Simulation summary

With the study of a defect (r2SCAN, against HSE06's band edges), we obtain for nickel at the silicon position (Ni_{Si}) in monoclinic BeSiAsP (space group Cc, monoclinic) a defect's formation energy in mid-gap, under the growth that favours it of 1.91 eV.